DFT (LDA) predicts that CsBaI3 (space group Pm-3m) has a conduction-band effective mass of 0.34 m₀.
GLLB-SC gives AlBN2 (space group P3m1) (ε_biax = +1% in the (0001) plane) a conduction-band effective mass of 0.49 m₀.